DFT results

O vacancy near the interface of HfO2/SiO2 on Si(110), 0.5 Å into the amorphous SiO2 from interface 1, the upper (110) face of Si against SiO2, total charge 0, reaction: Si-Si + H2O → Si-OH + H-Si
functional: HSE06
remark: one path at one site in one model; more than one step, with one saddle converged; not checked against measurements
ΔETS vs. neutral site + H2O(g): 3.22 eV

V_O near the SiO2/4H-SiC interface, polar (0001) and (000-1) faces, 2.6 Å into the amorphous SiO2 from interface 2, the C face, (000-1), of 4H-SiC against SiO2, total charge 0, reaction: Si-Si + H2O → Si-OH + H-Si
functional: HSE06
remark: one path at one site in one model; an end point may not be fully relaxed; the top is that of the reactants' approach, before the bond breaks; the bond breaks after this top; not checked against measurements
ΔETS vs. neutral site + H2O(g): 0.87 eV

a regular Zr-O bond near the interface of orthorhombic Hf0.5Zr0.5O2(100) on amorphous SiO2, 0.6 Å into the orthorhombic Hf0.5Zr0.5O2 from interface 1, total charge 0, reaction: Zr-O + H2O → Zr-OH + H-O
functional: HISS
remark: one path at one site in one model; a route with other bond changes is lower; not checked against measurements
ΔETS vs. neutral site + H2O(g): 0.34 eV